Relaxed structures from a DFT study of these cases:
- a (110) superlattice of perovskite SrTiO3 and SrHfO3; 2 and 2 cation planes in turn, stress-free
- perovskite SrHfO3; stress-free

They can include metastable forms, forms that only their symmetry keeps from distorting, and reference structures, such as a clean host or a free molecule. Many lattices were held, and may come from another functional. Learned potentials proposed many of the starting structures, and made any amorphous part.

A crystal, started in the perovskite structure (8 Hf, 48 O, 16 Sr and 8 Ti atoms), loosely relaxed in PBEsol with the lattice free:
80
Lattice="0.0027 0.0024 8.0592 7.966 7.9397 0.0051 -7.9592 7.933 -0.0003" pbc="T T T"
O -1.792 2.234 0.036
O -1.841 5.717 0.047
Sr 4.034 8.032 0.036
O -6.116 9.693 0.042
O -6.078 6.205 0.052
Sr -0.112 7.885 0.076
O -2.179 7.857 1.736
O 1.737 3.877 1.807
O 4.011 5.664 1.752
O 5.833 8.049 1.789
O 4.109 10.173 1.839
O 1.795 12.005 1.796
Ti -1.921 2.046 1.857
Ti 1.956 1.962 1.859
O -3.965 5.782 1.893
Ti -1.987 5.925 1.869
Ti -5.94 6.003 1.871
O -4.059 10.134 1.867
Hf 1.988 5.938 2.001
Hf -1.991 9.909 2.022
Hf 2.048 9.951 2.008
Hf -1.934 13.915 2.019
O 0.01 1.81 2.152
O -1.804 3.993 2.221
O -0.081 6.176 2.21
O -5.778 7.946 2.183
O 0.127 14.107 2.24
O 2.351 7.935 2.271
O 0.032 9.647 2.259
O -1.767 11.907 2.425
Sr 0.029 3.895 3.932
Sr -3.801 4.046 3.877
Sr -4.001 11.797 3.897
Sr 0.224 12.013 3.944
Sr 0.055 0.081 4.007
O 2.156 5.577 4.013
O 5.839 6.357 4.031
Sr -4.083 7.856 4.002
O -2.253 9.548 4.032
O 2.301 10.318 4.015
O 2.082 2.117 4.089
O -5.735 5.79 4.091
O -2.18 6.134 4.091
Sr -0.171 7.865 4.065
Sr 4.059 8.09 4.083
O 5.93 9.824 4.094
O 1.807 7.963 5.625
O 0.01 10.223 5.791
O -2.319 11.931 5.775
Ti -1.932 2.018 5.936
O -2.165 3.987 5.922
O -0.081 5.743 5.855
Ti -2.007 5.943 5.923
Ti -5.898 5.966 5.923
O -6.119 7.928 5.892
Ti -5.959 9.907 5.936
O 0.115 13.701 5.874
O 0.025 2.178 5.962
Hf 1.985 5.956 6.012
Hf 6.009 5.997 6.027
Hf -2.004 9.915 6.023
Hf 2.04 9.964 6.012
O -3.96 6.134 6.224
O 4.097 9.754 6.226
O 2.155 3.886 6.295
O 3.987 6.248 6.313
O -1.772 7.86 6.29
O 6.216 8.06 6.271
O -4.066 9.713 6.252
O 2.193 12.015 6.354
Sr 0.039 3.946 7.899
Sr 0.165 11.991 7.925
Sr 0.022 0.06 8.029
Sr -3.822 4.036 7.955
O 1.711 6.185 8.044
Sr -4.082 7.892 8.035
O 1.834 9.655 8.043
Sr -3.968 11.839 7.97
O -1.79 10.215 8.06
O -1.669 13.69 8.06

A crystal, started in the perovskite structure (HfSr2TiO6), relaxed in PBEsol with the lattice free:
{"group": "Pc", "cell": {"a": 5.625, "b": 11.249, "c": 9.817, "beta": 124.91}, "sites": [["Hf", "2a", 0.2583, 0.1281, 0.7543], ["Hf", "2a", 0.7573, 0.129, 0.254], ["O", "2a", 0.0063, 0.4899, 0.7376], ["O", "2a", 0.0653, 0.3819, 0.0129], ["O", "2a", 0.0757, 0.1426, 0.505], ["O", "2a", 0.4374, 0.126, 0.005], ["O", "2a", 0.4667, 0.3814, 0.5128], ["O", "2a", 0.5041, 0.2474, 0.284], ["O", "2a", 0.5341, 0.2674, 0.7907], ["O", "2a", 0.5489, 0.4918, 0.2814], ["O", "2a", 0.5774, 0.0124, 0.797], ["O", "2a", 0.9524, 0.246, 0.7315], ["O", "2a", 0.9625, 0.2696, 0.2233], ["O", "2a", 0.9956, 0.0138, 0.214], ["Sr", "2a", 0.5024, 0.3885, 0.9971], ["Sr", "2a", 0.5136, 0.1253, 0.5029], ["Sr", "2a", 0.9961, 0.3783, 0.496], ["Sr", "2a", 0.9971, 0.1478, 0.0024], ["Ti", "2a", 0.2437, 0.3801, 0.2393], ["Ti", "2a", 0.7372, 0.3783, 0.7392]]}

A crystal, started in the perovskite structure (HfSr2TiO6), relaxed in r2SCAN+rVV10 with the lattice free:
{"group": "Pc", "cell": {"a": 5.637, "b": 11.261, "c": 9.828, "beta": 124.96}, "sites": [["Hf", "2a", 0.2581, 0.1282, 0.7543], ["Hf", "2a", 0.7572, 0.1289, 0.2541], ["O", "2a", 0.006, 0.491, 0.739], ["O", "2a", 0.0615, 0.3815, 0.0127], ["O", "2a", 0.0722, 0.1406, 0.5049], ["O", "2a", 0.441, 0.1273, 0.0049], ["O", "2a", 0.4697, 0.3808, 0.5126], ["O", "2a", 0.5051, 0.2483, 0.2825], ["O", "2a", 0.5335, 0.2662, 0.788], ["O", "2a", 0.5455, 0.4926, 0.2794], ["O", "2a", 0.572, 0.0111, 0.7946], ["O", "2a", 0.9563, 0.2473, 0.7325], ["O", "2a", 0.9674, 0.2681, 0.2257], ["O", "2a", 0.9944, 0.0122, 0.2161], ["Sr", "2a", 0.502, 0.387, 0.9975], ["Sr", "2a", 0.5125, 0.1268, 0.5029], ["Sr", "2a", 0.9972, 0.3788, 0.4967], ["Sr", "2a", 0.9981, 0.1453, 0.0025], ["Ti", "2a", 0.244, 0.3798, 0.2399], ["Ti", "2a", 0.7381, 0.3784, 0.7398]]}

A crystal, started in the perovskite structure (HfSr2TiO6), relaxed in LDA with the lattice free:
{"group": "Pc", "cell": {"a": 5.577, "b": 11.155, "c": 9.715, "beta": 124.98}, "sites": [["Hf", "2a", 0.2586, 0.1281, 0.7544], ["Hf", "2a", 0.7577, 0.129, 0.2542], ["O", "2a", 0.007, 0.489, 0.7369], ["O", "2a", 0.0636, 0.3823, 0.0111], ["O", "2a", 0.0787, 0.1443, 0.5049], ["O", "2a", 0.434, 0.1244, 0.005], ["O", "2a", 0.4648, 0.3813, 0.5109], ["O", "2a", 0.5016, 0.2464, 0.2837], ["O", "2a", 0.5329, 0.2688, 0.7917], ["O", "2a", 0.5496, 0.4909, 0.2805], ["O", "2a", 0.5824, 0.0137, 0.799], ["O", "2a", 0.9499, 0.2451, 0.731], ["O", "2a", 0.9583, 0.2709, 0.2214], ["O", "2a", 0.9964, 0.0151, 0.212], ["Sr", "2a", 0.5026, 0.3896, 0.9983], ["Sr", "2a", 0.5149, 0.124, 0.5034], ["Sr", "2a", 0.9974, 0.1498, 0.0029], ["Sr", "2a", 0.9977, 0.3781, 0.4972], ["Ti", "2a", 0.2448, 0.3801, 0.2412], ["Ti", "2a", 0.7391, 0.3784, 0.741]]}
